First-principles data

Q: What does r²SCAN on HSE06 geometries give for a pair made of S at the C position and O in an interstitial position in 4H-SiC (4H polytype, charge +1, spin 1/2, on the quasi-cubic site of C, about C1 symmetry, nucleus: C with 4 Si at 1.86 to 1.90 Å, 2.73 Å from the atom with the most spin) (remark: this charge is never the stable one)?
A: The spin-up minus spin-down electron count in the atom's Voronoi cell is 0.057 electrons.

Task: estimate the HSE06 result for a pair made of La at the Hf position and Cu in an interstitial position in monoclinic HfO₂ (P2₁/c) (charge -1, spin 1/2, about C1 symmetry, nucleus: Hf with 7 O at 2.10 to 2.26 Å and 1 Cu at 2.69 Å, 2.69 Å from the atom with the most spin) (remark: this charge is never the stable one).
Answer: spin-up minus spin-down electron count in the atom's Voronoi cell 0.107 electrons, integrated s spin density inside the atomic PAW sphere 0.001 electrons, integrated p spin density inside the atomic PAW sphere 0.002 electrons and d-orbital spin population in the atom's PAW sphere 0.091 electrons